DFT results

When bismuth replacing sulfur (Bi_S) (next to 1 Ag, 2 Y and 1 Zr) in YAgZrS₄ (Imma) (1 in 16) is calculated with r2SCAN+D3(BJ)-ATM, the substitutional energy is 4.18 eV.

When a neutral bismuth vacancy (V_Bi) in Cu₃BiS₄ (I4̄2m) (32-atom cell, from the pure elements) is calculated with r²SCAN, the defect formation enthalpy ΔHf is 2.57 eV.